Computed values

r²SCAN ΔSCF on r²SCAN+rVV10 geometries run on Mo(110)-(2×1) with 0.5 ML of O in threefold hollow sites, surface Mo atom (bonded to 2 O and 10 Mo, and to N of the adsorbate; 1.0 Å below the adsorbate-free surface's top heavy atom) beside intact adsorbed Hf(NEtMe)4, coverage 0.55 × 10¹⁴ cm⁻² (remark: its lab check passed, but had no case like this; at best metastable, as a reacted form is lower) finished: Mo 3d5/2 BE (vs. E_F, one-point calibration to experiment) = 228.33 eV, Mo 3d5/2 CLS relative to the substrate component = 0.43 eV, initial-state component of the Mo 3d5/2 binding energy shift with respect to the substrate line = 0.49 eV, ΔBE_final(Mo 3d5/2) vs. substrate peak = -0.06 eV
RPBE ΔSCF on r²SCAN+rVV10 geometries run on clean Ir(111), Mo atom (in Cl3Mo; bonded to 3 Cl, and to 3 Ir of the surface) of the adsorbed product of the step MoCl4* → MoCl3* + Cl* (earlier: MoCl5 dissociates at its bond to Cl), coverage 0.98 × 10¹⁴ cm⁻² (remark: its lab check passed, but had no case like this; its calibration, in a metal, may not carry over; the product may have lower forms; less sure for a transition metal in a compound) finished: Mo 3d5/2 BE (vs. E_F, one-point calibration to experiment) = 228.57 eV